clean Cu(111), reaction [C6H5N]H* + RuO4 → [C6H5N]ORuO2(OH)* at a full inhibitor layer of aniline (bound by aniline → C6H6N* + ½ H2; 5.4 per nm²), supercell area of 1.48 nm² by r²SCAN+rVV10 (remark: not checked against measurements) -> ETS relative to the separated reactants 0.08 eV, surface reaction barrier starting from the adsorbed state 0.72 eV, final-state energy with products adsorbed, relative to reactants at infinite separation -1.51 eV
clean Ru(0001), reaction Hf(OtBu)4 → C16H35HfO4* + H* (by C-H scission; Hf(OtBu)4 = tetrakis(tert-butoxo)hafnium) at a full inhibitor layer of 3-hexyne (bound by hexyne → C6H9* + ½ H2; 3.2 per nm²), less one molecule per cell,, supercell area of 1.57 nm² by rev-vdW-DF2//r²SCAN+rVV10 (remark: not checked against measurements) -> ETS relative to the separated reactants 0.93 eV, surface reaction barrier starting from the adsorbed state 1.66 eV, TS energy on the inhibited surface relative to that on the uninhibited surface, each at its best site 2.47 eV, final-state energy with products adsorbed, relative to reactants at infinite separation 0.16 eV
amorphous WO3, OH coverage 4.1 nm⁻² (native WOx model), reaction Ru(tmm)(CO)3 → Ru(tmm)(CO)2* + CO (Ru(tmm)(CO)3 = tricarbonyl(trimethylenemethane)ruthenium) at a full inhibitor layer of trimethoxy(propyl)silane (bound by Si(nPr)(OMe)3 + H* → SiC5H13O2* + CH4O; 2.0 per nm²), less one molecule per cell,, supercell area of 1.46 nm² by r²SCAN+rVV10 (remark: not checked against measurements; from a constrained structure, not a true saddle; one patch of a glass that a learned potential made) -> ETS relative to the separated reactants 1.36 eV, surface reaction barrier starting from the adsorbed state 2.19 eV, TS energy on the inhibited surface relative to that on the uninhibited surface, each at its best site 0.43 eV
amorphous Si3N4 with 4.3×10¹⁴ cm⁻² NH2 and 4.3×10¹⁴ cm⁻² NH, reaction [C4H7O2]* + Hf(NMe2)4 → NMe2* + [C4H7O2]Hf(NMe2)3 (Hf(NMe2)4 = tetrakis(dimethylamido)hafnium) at a full inhibitor layer of butanoic acid (bound by nPrCOOH + NH2* → C4H7O2* + NH3; 4.3 per nm²), less one molecule per cell,, supercell area of 1.16 nm² by r²SCAN+rVV10 (remark: not checked against measurements; a higher saddle may lie on the way; its edge-sharing tetrahedra may be unusually reactive; one patch of a glass that a learned potential made; the slab has a lower form) -> ETS relative to the separated reactants 2.15 eV, surface reaction barrier starting from the adsorbed state 2.94 eV
bare TiN(100), reaction Mo(NMe2)4 → C8H23MoN4* + H* (by C-H scission, on the surface's metal atoms; Mo(NMe2)4 = tetrakis(dimethylamido)molybdenum) at a full inhibitor layer of bis(dimethylamino)dimethylsilane (bound by SiMe2(NMe2)2 → SiC4H12N* + C2H6N*; 1.1 per nm²), less one molecule per cell,, 1.78 nm² cell by optB88-vdW//r²SCAN+rVV10 (remark: not checked against measurements) -> ETS relative to the separated reactants -0.64 eV, surface reaction barrier starting from the adsorbed state 2.27 eV, TS energy on the inhibited surface relative to that on the uninhibited surface, each at its best site 2.03 eV, final-state energy with products adsorbed, relative to reactants at infinite separation -2.53 eV
a-SiO2 with a surface OH coverage of 4.1 per nm², reaction [C2H3O2]* + MoOF4 → F* + [C2H3O2]MoOF3 at a full inhibitor layer of acetic acid (bound by AcOH + OH* → C2H3O2* + H2O; 3.4 per nm²), less one molecule per cell,, supercell area of 1.45 nm² by HSE06-D3(BJ)//r²SCAN+rVV10 (remark: not checked against measurements; from a constrained structure, not a true saddle; one patch of a glass that a learned potential made; the slab has a lower form) -> ETS relative to the separated reactants -0.27 eV, surface reaction barrier starting from the adsorbed state 0.72 eV
OSG (SiCOH) with one methyl group per Si atom (modeled as Si22C22O33H66), reaction Si-CH3 + HCl → Si-Cl + CH4 of one molecule with one Si-CH3 bond, one typical bond, r = 1.84 Å, θ(Si–C–X) = 111°/111°/111°, nearest neighbors of attacked Si: 3 O and 1 C, of leaving C: 3 H and 1 Si by r²SCAN on r²SCAN+rVV10 geometries (remark: barely checked against measurements; the glass is a bond-switching model; probably about 0.2 eV too low, to judge by coupled cluster on molecules) -> ETS (vs. free gas + empty glass) 1.83 eV, E_act with respect to the molecule's most favorable state next to the bond 2.11 eV
bare W(110), reaction HfCl4 → HfCl3* + Cl* at a full inhibitor layer of CF3COOH (bound by CF3COOH → C2OF3* + O* + ½ H2; 3.4 per nm²), 1.48 nm² cell by optB88-vdW//r²SCAN+rVV10 (remark: not checked against measurements; from a constrained structure, not a true saddle) -> ETS relative to the separated reactants -1.09 eV, surface reaction barrier starting from the adsorbed state 0.06 eV, TS energy on the inhibited surface relative to that on the uninhibited surface, each at its best site 1.36 eV
amorphous Al3O3N, reaction Al-O + H2O → Al-OH + H-O of one molecule with one Al-O bond, mean over 2 typical bonds by r²SCAN on r²SCAN+rVV10 geometries (remark: barely checked against measurements; a learned potential made the glass; probably about 0.2 eV too low, to judge by coupled cluster on molecules; the search is unsure in glasses with a metal; many such bonds gave no path; the molecule may have easier ways to react; at some sites the attacked bond doesn't fully break; at some sites it includes a lasting rearrangement of the glass) -> ETS (vs. free gas + empty glass) 1.82 eV
amorphous Hf2Si2O5N2, reaction Hf-N + NH3 → Hf-NH2 + H-N of one molecule with one Hf-N bond, at one 2.33 Å bond picked as typical, with the attacked Hf bonded to 6 O and 1 N, and the leaving N to 1 Si and 3 Hf at angles of 90°, 101° and 114° to the bond by PBE0-D3(BJ) on r²SCAN+rVV10 geometries (remark: barely checked against measurements; a learned potential made the glass; other bonds change too; probably about 0.2 eV too low, to judge by coupled cluster on molecules; the search is unsure in glasses with a metal; includes a lasting rearrangement of the glass) -> ETS (vs. free gas + empty glass) 1.76 eV
amorphous Al2O3 with 7.2 OH per nm², reaction O-H* + hexyne → O-(hexyne·H)* (hexyne = 3-hexyne), 1.11 nm² cell by optB88-vdW//r²SCAN+rVV10 (remark: r2SCAN+rVV10 missed its lab check on barriers; a lower path may exist; one patch of a glass that a learned potential made; the slab has a lower form) -> ETS relative to the separated reactants 0.79 eV
m-ZrO2(-111) hydroxylated with 4.5 bridging OH nm⁻², reaction O-H* + Hf(NMe2)4 → O-Hf(NMe2)3* + HNMe2 (Hf(NMe2)4 = tetrakis(dimethylamido)hafnium) at a full inhibitor layer of butanal (bound by butanal + H* → C4H9O*; 3.0 per nm²), supercell area of 1.33 nm² by rev-vdW-DF2//r²SCAN+rVV10 (remark: not checked against measurements; an unconfirmed saddle) -> ETS relative to the separated reactants 0.62 eV, surface reaction barrier starting from the adsorbed state 1.28 eV, TS energy on the inhibited surface relative to that on the uninhibited surface, each at its best site 2.50 eV
amorphous SiBCN with 8% H (modelled as Si28B24N54C8H10), reaction B-N + H2 → B-H + H-N of one molecule with one B-N bond, at one 1.49 Å bond picked as typical, with the attacked B bonded to 2 N and 1 C, and the leaving N to 1 B and 2 Si at angles of 104° and 129° to the bond by rev-vdW-DF2 on r²SCAN+rVV10 geometries (remark: barely checked against measurements; the glass is a bond-switching model; other bonds change too; this glass's gap and easiest reactions may be those of defects; probably about 0.2 eV too low, to judge by coupled cluster on molecules) -> ETS (vs. free gas + empty glass) 1.73 eV, E_act with respect to the molecule's most favorable state next to the bond 1.92 eV
organosilicate glass (SiCOH) with CH2 as a quarter of its bridges (modelled as Si32C16O48H32), reaction Si-O + HF → Si-F + H-O of one molecule with one Si-O bond, at one 1.63 Å bond picked as typical, with the attacked Si bonded to 4 O, and the leaving O to 2 Si at an angle of 128° to the bond by r²SCAN on r²SCAN+rVV10 geometries (remark: barely checked against measurements; the glass is a bond-switching model; probably about 0.2 eV too low, to judge by coupled cluster on molecules) -> ETS (vs. free gas + empty glass) 1.21 eV, E_act with respect to the molecule's most favorable state next to the bond 1.53 eV
a-TiO2 with a surface OH coverage of 4.1 per nm², reaction O-H* + Ru(tmm)(CO)3 → O-Ru(CO)3(tmm·H)* (Ru(tmm)(CO)3 = tricarbonyl(trimethylenemethane)ruthenium) at a full inhibitor layer of ethanol (bound by EtOH + OH* → C2H5O* + H2O; 4.1 per nm²), less one molecule per cell,, supercell area of 1.46 nm² by r²SCAN+rVV10 (remark: not checked against measurements; one patch of a glass that a learned potential made) -> ETS relative to the separated reactants 0.84 eV, surface reaction barrier starting from the adsorbed state 1.47 eV, TS energy on the inhibited surface relative to that on the uninhibited surface, each at its best site 0.55 eV, final-state energy with products adsorbed, relative to reactants at infinite separation -0.43 eV
clean Mo(110), reaction [C4H9S]* + Mo(PhEt)2 → [C4H9S]Mo(PhEt)* + PhEt (Mo(PhEt)2 = bis(ethylbenzene)molybdenum) at a full inhibitor layer of butanethiol (bound by BuSH → C4H9S* + ½ H2; 5.9 per nm²), less one molecule per cell,, supercell area of 1.54 nm² by r²SCAN+rVV10 (remark: not checked against measurements; a structure isn't fully relaxed; from a constrained structure, not a true saddle; its electronic state is in doubt) -> ETS relative to the separated reactants 4.94 eV